Simulation summary

Task: estimate the DFT-HSE06 result for YAB (YAl3B4O12) in R32 (remark: doubtful).
Answer: directional harmonic mean hole mass ⟨1/mh*⟩⁻¹ 6.449 m₀

Q: What does DFT-r2SCAN give for Br₄GeK₂ in #139?
A: The directional harmonic mean hole mass ⟨1/mh*⟩⁻¹ is 0.156 m₀, the G_VRH is 8.33 GPa, the E_VRH is 21.78 GPa, the elastic stiffness constant C11 is 43.89 GPa and the elastic stiffness constant C12 is 4.79 GPa.

Q: What does DFT (LDA) give for SbSe₂ in #12 (-1% biaxial strain in the (001) plane)?
A: The directional harmonic mean hole mass ⟨1/mh*⟩⁻¹ is 0.247 m₀.

Q: What does DFT-r2SCAN give for F₂OSn₂ in #137?
A: The directional harmonic mean hole mass ⟨1/mh*⟩⁻¹ is 1.306 m₀.